First-principles data

formula & functional & remark & result \\
\hline
single Ta adatom on Rh(111) with both in-plane lattice constants reduced by 3% & PBEsol & not checked against measurements & hopping barrier along the easiest diffusion direction 0.340 eV \\
Y monomer on Au(111) & PBEsol & the same calculation in r2SCAN+rVV10 missed its lab check on barriers & hopping barrier along the easiest diffusion direction 0.071 eV; adatom–substrate atom exchange barrier 0.495 eV \\